First-principles data

* near-interfacial V_O in an amorphous Al$_2$O$_3$/InGaZn$_4$O$_7$ bilayer, both layers amorphous, 3.7 Å into the amorphous InGaZn4O7 from interface 1, at a site bonded to 1 In + 3 Zn: DFT-HSE06 (remark: one site in one model) net spin magnetic moment in charge state +1 1 Bohr magnetons, shortest Zn-In internuclear distance across the vacancy with the defect in charge state +1 3.09 Å, Hirshfeld spin moment of the In atom carrying the most spin, charge state +1 0.39 Bohr magnetons